First-principles data

body-centered cubic Li(110)/orthorhombic Y₄C₅(110), coincidence cell 2; r2SCAN+rVV10; work of separation 1.39 J/m²; shortest distance across 2.07 Å; contact potential -0.319 eV
hexagonal Zr(101̄1)/cubic PbSe(100); r2SCAN+rVV10 (remark: this method failed a lab check: work of separation); work of separation 2.59 J/m²
Fm-3m HfN(100) on Cmcm BaPd(010); r2SCAN+rVV10; work of separation 0.777 J/m²; shortest distance across 2.95 Å; contact potential 0.000566 eV
cubic FeNi₃(110)/wolframite-type ZnWO₄(110) contact; r2SCAN+rVV10 with HSE06 band edges (remark: this method failed a lab check: a barrier's change between two metals on one substrate); electron barrier 0.535 eV; hole barrier 3.81 eV
orthorhombic ZrGe₂(021)/orthorhombic Ti₃B₄(001); r2SCAN+rVV10; work of separation 2.93 J/m²; shortest distance across 2.23 Å; contact potential 0.958 eV
cubic SrS(100) on cubic perovskite RbGeI₃(100); r2SCAN+rVV10 with HSE06 band edges; valence offset (film less substrate) -2.02 eV; conduction offset (film less substrate) 1.04 eV
body-centered cubic W(110)/ferroelectric orthorhombic HfO₂(110) contact, coincidence cell 3; r2SCAN+rVV10 with HSE06 band edges (remark: this method failed a lab check: a barrier's change between two metals on one substrate); electron barrier 1.93 eV; hole barrier 4.11 eV
α-GaF₃(112̄0)/cubic NaF(100); r2SCAN+rVV10; work of separation 0.575 J/m²; shortest distance across 1.85 Å; interface dipole 3.79 eV
Lu₃Si₅ contact to AlGaSb₂(110); r²SCAN; interface energy 0.666 J/m²
amorphous Si1O0.44N1.04 on GaN; dielectric-dependent PBE0 (remark: a learned potential made the glass); computed insulator gap 5.79 eV
face-centered cubic Au(100)/orthorhombic Na₃AgO₂(110); r2SCAN+rVV10; shortest distance across 2.15 Å; interface dipole 2.54 eV
orthorhombic GaO₂H(100) on cubic KCl(100); r2SCAN+rVV10 with HSE06 band edges; valence offset (film less substrate) -1.07 eV; conduction offset (film less substrate) -2.14 eV
Fm-3m MgS(100) on P-1 HfZrO4(001) [baddeleyite (001)]; r2SCAN+rVV10 with HSE06 band edges; valence offset (film less substrate) 1.74 eV; conduction offset (film less substrate) 0.207 eV
monolayer Mg(OH)₂ stacked on monolayer WSi₂N₄; r2SCAN+rVV10 with HSE06 band edges (remark: this method failed a lab check: barrier for holes); hole barrier from the lower sheet into the upper -0.0749 eV
Ti₆AlSi [#187]; r²SCAN; computed band gap 0.00 eV
rhombohedral perovskite LaCuO₃(011̄2)/tetragonal SmSF(001) contact; r2SCAN+rVV10 with HSE06 band edges (remark: this method failed a lab check: a barrier's change between two metals on one substrate; 4f levels left out); electron barrier 1.85 eV; hole barrier 0.189 eV
P-31c Ti6O(10-10) on Pmmn CrSBr(001); r2SCAN+rVV10 with HSE06 band edges (remark: this method failed a lab check: a barrier's change between two metals on one substrate); electron barrier 0.308 eV; hole barrier 1.43 eV
P-3m1 SrMg2Sb2(0001) on R-3c Al2O3(0001); r2SCAN+rVV10 with HSE06 band edges; valence offset (film less substrate) 4.42 eV; conduction offset (film less substrate) -2.48 eV
orthorhombic ZrSi(010)/body-centered cubic W(111), coincidence cell 4; r2SCAN+rVV10; work of separation 3.83 J/m²; shortest distance across 2.55 Å; contact potential 0.302 eV
In(101) deposited on Ta₂O₅(110); r2SCAN+rVV10 with HSE06 band edges; electron barrier 1.32 eV
tetragonal TiAl₃(112)/cubic K₂Se(110); r2SCAN+rVV10; shortest distance across 2.66 Å; interface dipole 2.32 eV
Zn₃Al₂S₆ [#146], (112̄0) face; r²SCAN; surface energy 0.61 J/m²
Cr₃Ir/a-HfO₂ stack; r2SCAN with HSE06 band edges (remark: a learned potential made the glass; doubtful); hole barrier 3.79 eV
In₀.₅₆₂₅Ga₀.₄₃₇₅As₀.₉₃₇₅P₀.₀₆₂₅/InP heterostructure, (001) orientation, at the in-plane lattice constant of InP; HSE06+SOC; electron barrier from the first layer into the second 0.310 eV; hole barrier from the first layer into the second 0.415 eV; computed first layer's gap 0.659 eV; computed second layer's gap 1.38 eV
cubic AlP(110) on cubic GaAs(100), coincidence cell 2; r2SCAN+rVV10 with HSE06 band edges; valence offset (film less substrate) -0.659 eV; conduction offset (film less substrate) 0.300 eV
tetragonal Nb₄O₅(100)/orthorhombic Ti₉Se₂(010); r2SCAN+rVV10; work of separation 2.71 J/m²; shortest distance across 1.88 Å; contact potential 0.0517 eV
rhombohedral KHoS₂(101̄4) on trigonal SiO₂(101̄0); r2SCAN+rVV10 with HSE06 band edges (remark: 4f levels left out); valence offset (film less substrate) 2.19 eV; conduction offset (film less substrate) -2.50 eV
face-centered cubic Al(110)/cubic RuAl(110), coincidence cell 4; r2SCAN+rVV10; work of separation 3.55 J/m²; shortest distance across 2.37 Å; contact potential -0.632 eV
cubic V₃Si(111)/trigonal TiTe₂(0001); r2SCAN+rVV10; work of separation 2.29 J/m²; shortest distance across 2.61 Å; contact potential -1.12 eV
monolayer GaSe stacked on monolayer SbI₃; r2SCAN+rVV10; binding energy 10.3 meV/Å²; spacing 3.70 Å; interface dipole 0.00734 eV
cubic GeTe(100) on orthorhombic Pb₂OClF(010); r2SCAN+rVV10 with HSE06 band edges; valence offset (film less substrate) 2.71 eV; conduction offset (film less substrate) -0.344 eV
P6/mmm TaB2(10-12) on C2/m In2Si2O7(010); r2SCAN+rVV10 (remark: this method failed a lab check: work of separation); work of separation 3.02 J/m²